First-principles data

Within WC, monoclinic AuInSTe (space group Cc) (remark: doubtful: it includes the strain energy of another functional's geometry) is found to have a ΔE_f of -0.2 eV per atom.

Within vdW-DF3-opt2, monoclinic AlAs2In2N (space group Cm) is found to have a ΔE_f of -0.3 eV per atom.

tetragonal AsCd4Cl2Sb (space group I-4) was studied in r2SCAN+SOC (remark: doubtful: it includes the strain energy of another functional's geometry), where its ΔE_f equals -0.5 eV per atom.

Within PET-OMat-S (machine-learned potential), CdSc2Ag (space group P4/mmm) is found to have a ΔE_f of -0.3 eV per atom.

Within r2SCAN meta-GGA, tetragonal Ca3RbSr2 (space group P4/mmm) is found to have a ΔE_f of 0.1 eV per atom.

Within DFT-LDA, tetragonal AgRuTi4 (space group P4/mmm) is found to have a ΔE_f of -0.3 eV per atom.

rhombohedral BaInO8Rh3Sr (space group R3m) was studied in DFT (PBEsol), where its ΔE_f equals -1.5 eV per atom.

rhombohedral AlInS6Zn3 (space group R3) was studied in optB88-vdW, where its ΔE_f equals -1.0 eV per atom.